formula & space group & case & functional & classical carrier capture barrier ΔE_b [eV] & emission peak energy [eV] & mid-gap defect formation energy in the most favourable chemical-potential limit [eV] \\
\hline
rhombohedral RbDyO2 & #166 & N(O) & the study of a defect (r2SCAN, against HSE06's band edges) & 0.80 & 1.72 & 2.22 \\